First-principles data

Formula, Case, Functional, Remark, Result
amorphous HfO2 with 6.7 OH per nm², "reaction [I]* + Hf(NMe2)4 → NMe2* + [I]Hf(NMe2)3 (Hf(NMe2)4 = tetrakis(dimethylamido)hafnium) at a full inhibitor layer of iodoethane (bound by EtI → C2H5* + I*; 1.7 per nm²), 1.19 nm² cell, gas at 10 Pa", transition-state theory on HSE06-D3(BJ)//r2SCAN+rVV10, "not checked against measurements; crowded by its periodic images; from a constrained structure, not a true saddle; one patch of a glass that a learned potential made; other bonds change too; the adsorbed product is only the whole precursor, with a bridging ligand; the constraint may raise the top; with estimated vibrations", "log10 of the site-normalised net rate (s⁻¹) at 150 °C, parallel reactions not considered -4.9; log10 of the site-normalised net rate (s⁻¹) at 250 °C, parallel reactions not considered -5.4; log10 of the site-normalised net rate (s⁻¹) at 350 °C, parallel reactions not considered -5.8"
a-SiO2 slab with 4.1 surface OH per nm², "reaction [C4H12NSi]* + Ru(PhEt)(Et-chd) → [C4H12NSi]Ru(PhEt)* + Et-chd (Ru(PhEt)(Et-chd) = (1-ethyl-1,4-cyclohexadiene)(ethylbenzene)ruthenium) at a full inhibitor layer of bis(dimethylamino)dimethylsilane (bound by SiMe2(NMe2)2 + H* → SiC4H12N* + C2H7N; 2.1 per nm²), less one molecule per cell,, 1.45 nm² supercell, gas pressure 10 Pa", transition-state theory on HSE06-D3(BJ)//r2SCAN+rVV10, "not checked against measurements; a spectator ligand has slipped on or left its metal; from a constrained structure, not a true saddle; one patch of a glass that a learned potential made; the reference layer relaxed to a lower form; the slab has a lower form; the true top may be higher; with estimated vibrations", "log10 of the site-normalised net rate (s⁻¹) at 150 °C, parallel reactions not considered -34.4; log10 of the site-normalised net rate (s⁻¹) at 250 °C, parallel reactions not considered -28.3; log10 of the site-normalised net rate (s⁻¹) at 350 °C, parallel reactions not considered -24.1"
a-Si3N4 with 4.3 NH2/nm² and 4.3 NH/nm², "reaction N-H* + benzaldehyde → N-(benzaldehyde·H)*, 1.16 nm² supercell, gas pressure 10 Pa", transition-state theory on ωB97M-V//r2SCAN+rVV10, "r2SCAN+rVV10 missed its lab check on sticking probabilities; its edge-sharing tetrahedra may be unusually reactive; one patch of a glass that a learned potential made; the product can fall back, so it assumes a further step that takes 1 s; the slab has a lower form", "log10 of the site-normalised net rate (s⁻¹) at 150 °C, parallel reactions not considered -7.0; log10 of the site-normalised net rate (s⁻¹) at 250 °C, parallel reactions not considered -6.3; log10 of the site-normalised net rate (s⁻¹) at 350 °C, parallel reactions not considered -7.1; log10 of the site-normalised net rate (s⁻¹) at 450 °C, parallel reactions not considered -8.1"
a-Al2O3 slab with 7.2 surface OH per nm², "reaction O-H* + MoO2Cl2 → O-MoO2Cl* + HCl at a full inhibitor layer of hexamethyldisilazane (bound by SiMe3(NHSiMe3) + H* → SiC3H9* + SiC3H11N; 2.7 per nm²), less one molecule per cell,, 1.11 nm² supercell, gas pressure 10 Pa", transition-state theory on rev-vdW-DF2//r2SCAN+rVV10, not checked against measurements; one patch of a glass that a learned potential made; the slab has a lower form; with estimated vibrations, "log10 of the site-normalised net rate (s⁻¹) at 250 °C, parallel reactions not considered -1.6; log10 of the site-normalised net rate (s⁻¹) at 400 °C, parallel reactions not considered -1.4; log10 of the site-normalised net rate (s⁻¹) at 550 °C, parallel reactions not considered -1.2"
Mo(110) (clean surface), "reaction Mo(MeCp)(CO)2(NO) → O* + C8H7MoNO2* (Mo(MeCp)(CO)2(NO) = dicarbonyl(methylcyclopentadienyl)(nitrosyl)molybdenum) at a full inhibitor layer of (dimethylamino)trimethylsilane (bound by SiMe3(NMe2) → SiC5H14N* + ½ H2; 2.0 per nm²), 1.54 nm² supercell, gas pressure 10 Pa", transition-state theory on optB88-vdW//r2SCAN+rVV10, "not checked against measurements; from a constrained structure, not a true saddle; the inhibitors move aside, over an unknown barrier; the rate leaves out the wait in a deeper state, so may be far too fast; the top may be a constrained point on the way into the layer; with estimated vibrations", "log10 of the site-normalised net rate (s⁻¹) at 150 °C, parallel reactions not considered 0.1; log10 of the site-normalised net rate (s⁻¹) at 250 °C, parallel reactions not considered -0.3; log10 of the site-normalised net rate (s⁻¹) at 350 °C, parallel reactions not considered -0.5"
Ru(0001) (clean surface), "reaction [C6H17N2Si]* + RuCp2 → C5H5* + [C6H17N2Si]Ru(C5H5)* (RuCp2 = bis(cyclopentadienyl)ruthenium) at a full inhibitor layer of bis(dimethylamino)dimethylsilane (bound by SiMe2(NMe2)2 → SiC6H17N2* + ½ H2; 1.9 per nm²), 1.57 nm² supercell, gas pressure 10 Pa", transition-state theory on rev-vdW-DF2//r2SCAN+rVV10, "not checked against measurements; an unconfirmed saddle; the product can fall back, so it assumes a further step that takes 1 s; with estimated vibrations", "log10 of the site-normalised net rate (s⁻¹) at 150 °C, parallel reactions not considered -21.5; log10 of the site-normalised net rate (s⁻¹) at 250 °C, parallel reactions not considered -20.0; log10 of the site-normalised net rate (s⁻¹) at 350 °C, parallel reactions not considered -18.9"
a-TiO2 slab with 4.1 surface OH per nm², "reaction Ru(dmbd)(CO)3 → Ru(dmbd)(CO)2* + CO (Ru(dmbd)(CO)3 = tricarbonyl(2,3-dimethylbutadiene)ruthenium), 1.46 nm² supercell, gas pressure 10 Pa", transition-state theory on rev-vdW-DF2//r2SCAN+rVV10, this method missed its lab check on sticking probabilities; one patch of a glass that a learned potential made; with estimated vibrations, "log10 of the site-normalised net rate (s⁻¹) at 150 °C, parallel reactions not considered -12.8; log10 of the site-normalised net rate (s⁻¹) at 250 °C, parallel reactions not considered -10.6; log10 of the site-normalised net rate (s⁻¹) at 350 °C, parallel reactions not considered -9.0; log10 of the site-normalised net rate (s⁻¹) at 450 °C, parallel reactions not considered -7.9"
"Cu2O(100) with bridging OH at an areal density of 5.6/nm², standing in for copper's native oxide", "reaction O-H* + MoOCl4 → O-MoOCl3* + HCl, 1.43 nm² supercell, gas pressure 10 Pa", transition-state theory on rev-vdW-DF2//r2SCAN+rVV10, this method missed its lab check on sticking probabilities; a spin crossing wasn't calculated; an electron probably moves on adsorption; with estimated vibrations, "log10 of the site-normalised net rate (s⁻¹) at 150 °C, parallel reactions not considered 4.2; log10 of the site-normalised net rate (s⁻¹) at 250 °C, parallel reactions not considered 4.2; log10 of the site-normalised net rate (s⁻¹) at 350 °C, parallel reactions not considered 4.1; log10 of the site-normalised net rate (s⁻¹) at 450 °C, parallel reactions not considered 4.1"
bare (100) face of TiN, "reaction MoO2Br2 → MoO2Br* + Br* at a full inhibitor layer of butanethiol (bound by BuSH → C4H9S* + ½ H2; 5.6 per nm²), less one molecule per cell,, 1.78 nm² supercell, gas pressure 10 Pa", transition-state theory on rev-vdW-DF2//r2SCAN+rVV10, "not checked against measurements; from a constrained structure, not a true saddle; its electronic state is in doubt; other bonds change too; the inhibitors move aside, over an unknown barrier; the reference layer relaxed to a lower form; the top may be a constrained point on the way into the layer; with estimated vibrations", "log10 of the site-normalised net rate (s⁻¹) at 250 °C, parallel reactions not considered -4.2; log10 of the site-normalised net rate (s⁻¹) at 400 °C, parallel reactions not considered -3.5; log10 of the site-normalised net rate (s⁻¹) at 550 °C, parallel reactions not considered -3.5"
wurtzite CoO(0001) with 5.7 bridging OH per nm² (a model of cobalt's native oxide), "reaction MoCl5 → MoCl4* + Cl* at a full inhibitor layer of acetic acid (bound by AcOH + OH* → C2H3O2* + H2O; 5.7 per nm²), less one molecule per cell,, 1.40 nm² cell, gas at 10 Pa", transition-state theory on optB88-vdW//r2SCAN+rVV10, "not checked against measurements; from a constrained structure, not a true saddle; in the adsorbed product the ligand only bridges to the surface; its electronic state is in doubt; other bonds change too; the rate leaves out the wait in a deeper state, so may be far too fast; the top may be a constrained point on the way into the layer; this method nearly closes the oxide's gap; with estimated vibrations", "log10 of the site-normalised net rate (s⁻¹) at 250 °C, parallel reactions not considered 4.1; log10 of the site-normalised net rate (s⁻¹) at 400 °C, parallel reactions not considered 4.1; log10 of the site-normalised net rate (s⁻¹) at 550 °C, parallel reactions not considered 4.0"
Cu(111) (clean surface), "reaction HfCpCl3 → HfCl3* + C5H5* (HfCpCl3 = trichloro(cyclopentadienyl)hafnium) at a full inhibitor layer of acetylacetone (enol) (bound by Hacac → C5H7O2* + ½ H2; 2.7 per nm²), 1.48 nm² supercell, gas pressure 10 Pa", transition-state theory on rev-vdW-DF2//r2SCAN+rVV10, "not checked against measurements; from a constrained structure, not a true saddle; includes a rearrangement of the surface; the inhibitors move aside, over an unknown barrier; the product can fall back, so it assumes a further step that takes 1 s; with estimated vibrations", "log10 of the site-normalised net rate (s⁻¹) at 150 °C, parallel reactions not considered -6.7; log10 of the site-normalised net rate (s⁻¹) at 250 °C, parallel reactions not considered -5.7; log10 of the site-normalised net rate (s⁻¹) at 350 °C, parallel reactions not considered -5.5"
bare W(110), "reaction Hf(OtBu)4 → C16H35HfO4* + H* (by C-H scission; Hf(OtBu)4 = tetrakis(tert-butoxo)hafnium) at a full inhibitor layer of pyridine (bound by pyridine → C5H4N* + ½ H2; 4.7 per nm²), less one molecule per cell,, 1.48 nm² cell, gas at 10 Pa", transition-state theory on rev-vdW-DF2//r2SCAN+rVV10, "not checked against measurements; assumes that the H is carried off; the inhibitors move aside, over an unknown barrier; with estimated vibrations", "log10 of the site-normalised net rate (s⁻¹) at 150 °C, parallel reactions not considered -10.6; log10 of the site-normalised net rate (s⁻¹) at 250 °C, parallel reactions not considered -10.0; log10 of the site-normalised net rate (s⁻¹) at 350 °C, parallel reactions not considered -9.6"